- MoOI₂* → MoI₂* + O* on Mo(111): rev-vdW-DF2 (remark: this method missed its lab check; a bond is so stretched that an adsorbate may be little more than its pieces) E_TS − E_IS, with the adsorbed reactant as initial state 0.70 eV
- beta-Si₃N₄, Pt interstitial, charge +1, spin 1/2, about Ci symmetry, nucleus: Si with 4 N at 1.73 to 1.78 Å, 3.45 Å from the atom with the most spin, mean of 4 alike: HSE (remark: the isotropic part lacks core polarization) ²⁹Si HFC A_xx (principal value of smallest magnitude) 1.97 MHz, intermediate-magnitude principal value of the ²⁹Si hyperfine tensor 2.42 MHz, ²⁹Si principal hyperfine coupling constant of largest magnitude 3.10 MHz
- one Ag atom on free-standing monolayer graphene with a single-hexagon pore of six missing atoms, adsorbed state, relaxed: r²SCAN+rVV10 net Bader charge of Ag 0.57 e, m_Hirshfeld(Ag) 0.04 μ_B, total magnetic moment 1 μ_B, minimum Ag–C distance 2.01 Å
- amorphous InZnO_x (In/Zn = 1/1), Zn atom (bonded to 4 O; 3.44 Å from the defect) at an O vacancy (charge +2; the missing O was bonded to 3 In and 2 Zn; nearest metals In at 2.0 Å, In at 2.4 Å, Zn at 2.5 Å, Zn at 2.7 Å and In at 2.7 Å): LAK on r²SCAN geometries (remark: such values missed their lab check; a learned potential made the glass; the sign means little, as η is near 1) QCC C_Q for Zn-67 -17.2 MHz
- FE Hf₀.₅Zr₀.₅O₂(111) (Pca2_1) between (111)-oriented rhodium plates with no voltage across them, 6 cation planes thick, ordered alloy, fcc Rh strained to fit the film, abrupt single-domain model, polarization counted from cubic fluorite, polarized from bottom to top, with one O vacancy in the outermost layer at the bottom interface, one per 45 Å², neutral cell: PBEsol with a finer k-mesh on r²SCAN+rVV10 geometries (remark: not checked against measurements) E_f(vacancy) (vs. O₂ at 0 K, uncorrected) 2.80 eV
- a single Sb adatom on Ru(0001): transition-state theory on r²SCAN+rVV10 (remark: this method missed its lab check on barriers) hopping rate per path in the easiest direction at 25 °C 1.9e+09 s⁻¹, hopping rate per path in the easiest direction at 100 °C 7.5e+09 s⁻¹, hopping rate per path in the easiest direction at 250 °C 3.6e+10 s⁻¹, hopping rate per path in the easiest direction at 400 °C 8.7e+10 s⁻¹
- gas-phase reaction Cu(hfac)2 → Cu(hfac)(CF3) + CF3C(O)CHCO, hfac: hexafluoroacetylacetonate: transition-state theory on r²SCAN-D4//PBE0-D3(BJ) with Lindemann falloff (remark: the same calculation in ωB97M-V missed its lab check on main-group rates; the saddle lies below the separated products; a bond opens before this saddle, over an unknown barrier) log₁₀ k_ub (s⁻¹), upper bound at T = 300 °C and p(N₂) = 100 Pa -5.7
- WCl₅ on fluorinated m-HfO₂(001) (7.6 bridging F/nm²), non-dissociative adsorption, θ = 0.95 nm⁻²: HSE06-D3//r²SCAN+rVV10 (remark: not checked against measurements; one of several forms of this termination; the surface is metastable, as it has a lower form) binding energy to the surface (negative if bound) -2.03 eV
- (Ca, Ta) co-doped anatase TiO₂ (1 Ca_Ti + 2 Ta_Ti in 16 f.u.), most favorable arrangement found, P1 symmetry, no external stress: r²SCAN+rVV10 (remark: not checked against measurements) O contribution to the valence band maximum 0.97, Ti character of the CBM 0.94
- aqueous half-reaction [Co(OH)3(H2O)3] + H⁺ + e⁻ ⇌ [Co(OH)2(H2O)4]: PBE0-D3(BJ)/SMD//B3LYP-D4 with no outer waters (remark: the same calculation in ωB97M-V/SMD missed its lab check; the method's mean absolute error on like measurements is 0.38 V) E° vs SHE 1.67 V
- the gas-phase reaction Cu(OEt) → CuH + MeCHO: ωB97M-V//PBE0-D3(BJ) (remark: not checked against measurements) ΔH_298K for the reaction 47.0 kJ mol⁻¹, reaction Gibbs free energy at 298 K and 1 bar 6 kJ mol⁻¹, reaction Gibbs free energy at 500 K and 1 bar -23 kJ mol⁻¹, reaction Gibbs free energy at 700 K and 1 bar -52 kJ mol⁻¹
- gaseous bis(trimethylsilyl)selenium (Se(SiMe3)2), C atom (bonded to 3 H and Si; one of 6 alike), molecule in isolation: PBEsol ΔSCF on r²SCAN+rVV10 geometries (remark: its lab check passed, but lacked some of these elements) C 1s ionization potential (IP, relative to vacuum, aligned to one experimental line) 289.78 eV, ΔE_B(C 1s) relative to C bound to 4 H in CH₄(g) -1.06 eV
- R3m-phase InGaZnO₄ doped on the In site at Sn/(Sn + In) = 25 at.% (3.1×10²¹ Sn atoms/cm³), ordered uncharged dopants in a crystal with separate gallium and zinc layers, r2SCAN-optimized lattice of the undoped material, spin-orbit effects ignored: LAK on r²SCAN geometries (remark: not checked against measurements) root-mean-square matrix element for electron scattering by dopants, multiplied by the cell volume, at wavevector transfer 1.12 Å⁻¹ and 2.69 eV from the band edge 29 eV Å³
- one K atom on free-standing monolayer h-BN with a Stone-Wales defect, where it lands from above, in a periodic sheet of 72 atoms: r²SCAN+rVV10 (remark: the atom heals the defect) ε_HOMO relative to E_vac on the atom's side -2.57 eV, E_LUMO − E_vac (atom side) -1.73 eV
- rutile TiO2 with 1 Ga for Ti and 1 Sb for Ti in 8 formula units, lowest arrangement found, stress-free, space group Imm2, the ideal rutile cell's axes a ≤ b, single domain at 0 K and fixed strain: r²SCAN+rVV10 with PBEsol's Born charges and ε∞ (remark: this method missed its lab check; the cell is polar, so this may be a frozen ferroelectric's response; undoped rutile TiO2 comes out much too soft) minimum principal static relative permittivity 125, intermediate principal static relative permittivity 131, max. principal static k-value 172
- SiCl₂ on unpassivated, bare W(110), non-dissociative adsorption, θ = 0.88 nm⁻²: r²SCAN+rVV10 (remark: at best metastable, as a reacted form is lower in r2SCAN+rVV10) net atoms-in-molecules (Bader) charge on the adsorbate -0.68 e, work function shift upon adsorption -0.23 eV